{"compound": "Ag2Al2TeSe3", "space_group": "C2", "method": "DFT (PBEsol)", "electron effective mass [m_e]": 0.12}
{"compound": "ordered BaMgTe1.5Se0.5", "space_group": "Pm, No. 6", "method": "PBEsol+D3(BJ)", "remark": "doubtful", "electron effective mass [m_e]": 0.49}
{"compound": "InGa2Al3Se3S3", "space_group": "P31m, No. 157", "method": "rVV10", "electron effective mass [m_e]": 0.17}
{"compound": "YLuPdZnO6", "space_group": "R3, No. 146", "method": "BEEF-vdW", "electron effective mass [m_e]": 2.32}
{"compound": "ordered Cu2MgSi0.5Ge0.5S4", "space_group": "Pm, No. 6", "method": "BEEF-vdW", "electron effective mass [m_e]": 0.30}
{"compound": "RbNaO", "space_group": "F-43m", "method": "MVS", "electron effective mass [m_e]": 0.38}
{"compound": "PtSe6Br2", "space_group": "P-1, No. 2", "method": "SG4", "electron effective mass [m_e]": 0.91}
{"compound": "Ge4S7O", "space_group": "Cm, No. 8", "method": "r²SCAN+rVV10", "electron effective mass [m_e]": 0.41}